{"formula": "clean W(110)", "case": "reaction SiH2(NEt2)2 → SiH2(NEt2)* + NEt2* (SiH2(NEt2)2 = bis(diethylamino)silane) at a full inhibitor layer of aniline (bound by aniline → C6H6N* + ½ H2; 2.7 per nm²), 1.48 nm² cell, gas at 10 Pa", "xc": "transition-state theory on r2SCAN+rVV10", "remark": "not checked against measurements; the inhibitors move aside, over an unknown barrier; the product can fall back, so it assumes a further step that takes 1 s; with estimated vibrations", "lg(r_net / s⁻¹) per site, competing pathways excluded, T = 150 °C": -26.5, "lg(r_net / s⁻¹) per site, competing pathways excluded, T = 250 °C": -24.7, "lg(r_net / s⁻¹) per site, competing pathways excluded, T = 350 °C": -23.4}
{"formula": "a-HfO2 with a surface OH coverage of 6.7 per nm²", "case": "reaction O-H* + HfCp(OMe)3 → O-Hf(C5H5)(OMe)2* + MeOH (HfCp(OMe)3 = (cyclopentadienyl)trimethoxohafnium) at a full inhibitor layer of bis(dimethylamino)dimethylsilane (bound by SiMe2(NMe2)2 + H* → SiC4H12N* + C2H7N; 1.7 per nm²), 1.19 nm² cell, gas at 10 Pa", "xc": "transition-state theory on rev-vdW-DF2//r2SCAN+rVV10", "remark": "not checked against measurements; from a constrained structure, not a true saddle; includes a rearrangement of the surface; one patch of a glass that a learned potential made; the top may be a constrained point on the way into the layer; with estimated vibrations", "lg(r_net / s⁻¹) per site, competing pathways excluded, T = 150 °C": -9.9, "lg(r_net / s⁻¹) per site, competing pathways excluded, T = 250 °C": -9.3, "lg(r_net / s⁻¹) per site, competing pathways excluded, T = 350 °C": -8.8}
{"formula": "SiOCH model surface of methylated a-SiO2 (2.8 Si-CH3/nm², 1.4 OH/nm²)", "case": "reaction O-H* + Cu(dmap)2 → O-Cu(dmap)* + Hdmap (Cu(dmap)2 = bis(1-dimethylamino-2-propoxo)copper) at a full inhibitor layer of (dimethylamino)trimethylsilane (bound by SiMe3(NMe2) + H* → SiC3H9* + C2H7N; 0.7 per nm²), 1.45 nm² cell, gas at 10 Pa", "xc": "transition-state theory on rev-vdW-DF2//r2SCAN+rVV10", "remark": "not checked against measurements; one patch of a glass that a learned potential made; the slab may have a lower form; with estimated vibrations", "lg(r_net / s⁻¹) per site, competing pathways excluded, T = 150 °C": -3.6, "lg(r_net / s⁻¹) per site, competing pathways excluded, T = 250 °C": -2.3, "lg(r_net / s⁻¹) per site, competing pathways excluded, T = 350 °C": -2.1}
{"formula": "bare TiN(100) surface", "case": "reaction HfCl4 → HfCl3* + Cl* at a full inhibitor layer of ethanol (bound by EtOH → C2H5O* + ½ H2; 6.7 per nm²), 1.78 nm² cell, gas at 10 Pa", "xc": "transition-state theory on optB88-vdW//r2SCAN+rVV10", "remark": "not checked against measurements; from a constrained structure, not a true saddle; the top is only an upper limit; the top may be a constrained point on the way into the layer; with estimated vibrations", "lg(r_net / s⁻¹) per site, competing pathways excluded, T = 150 °C": -12.7, "lg(r_net / s⁻¹) per site, competing pathways excluded, T = 250 °C": -10.5}
{"formula": "bare Ru(0001)", "case": "reaction HfCl4 → HfCl3* + Cl* at a full inhibitor layer of CF3C2H4SH (bound by CF3C2H4SH → C3H4SF3* + ½ H2; 5.7 per nm²), less one molecule per cell,, 1.57 nm² cell, gas at 10 Pa", "xc": "transition-state theory on optB88-vdW//r2SCAN+rVV10", "remark": "not checked against measurements; from a constrained structure, not a true saddle; the inhibitors move aside, over an unknown barrier; the product can fall back, so it assumes a further step that takes 1 s; the reference layer relaxed to a lower form; the top may be a constrained point on the way into the layer; with estimated vibrations", "lg(r_net / s⁻¹) per site, competing pathways excluded, T = 150 °C": -8.6, "lg(r_net / s⁻¹) per site, competing pathways excluded, T = 250 °C": -9.2, "lg(r_net / s⁻¹) per site, competing pathways excluded, T = 350 °C": -9.8}